{"formula": "SnGeTe2", "sg": "Pmn2_1, No. 31", "case": "Bi(Sn) defect, Bi doping level: 12.5%", "xc": "rVV10", "density of states within about 0.4 eV of the Fermi energy [states/eV per atom]": 0.140}
{"formula": "rhombohedral Bi", "sg": "R-3m", "case": "(0001) surface, 11.6 Å film", "xc": "revPBE", "work function φ [eV]": 4.12, "measured": "Bi (A7, R-3m): work function 4.36 eV (photoelectric)"}
{"formula": "FeB", "sg": "Pnma, No. 62", "case": "(001) surface, 4.0 Å slab", "xc": "DFT-PBE", "density of states within about 0.2 eV of the Fermi energy [states/eV per atom]": 0.384, "spin polarisation in the vicinity of the Fermi level [%]": -32.61, "largest local magnetic moment (spin contribution) [μB]": 2.286}
{"formula": "MgPbO2", "sg": "P4mm, No. 99", "case": "two-dimensional crystal, 1 monolayer", "xc": "DFT (LDA)", "ΔH_f [eV atom⁻¹]": -1.82}
{"formula": "GeSi3", "sg": "P3m1, No. 156", "case": "(11-20) surface, 3.9 Å layer with hydrogen surface passivation", "xc": "DFT-PBEsol", "CBM depth below vacuum [eV]": 2.72}
{"formula": "Zn4SO3", "sg": "P-43m, No. 215", "case": "V(Zn)^× defect, 32-atom simulation cell, with respect to the elemental phases", "xc": "SevenNet-0 (machine-learned potential)", "defect formation energy [eV]": 3.45}
{"formula": "GaAlO3", "sg": "Cm, No. 8", "case": "V(Ga)^× defect (6-fold site), 30-atom simulation cell, with respect to the elemental phases", "xc": "MACE-MPA-0 (machine-learned potential)", "defect formation energy [eV]": 9.55}
{"formula": "Ni2AlSb", "sg": "Pmm2, No. 25", "xc": "PET-OMat-S (machine-learned potential)", "bulk modulus B [GPa]": 118}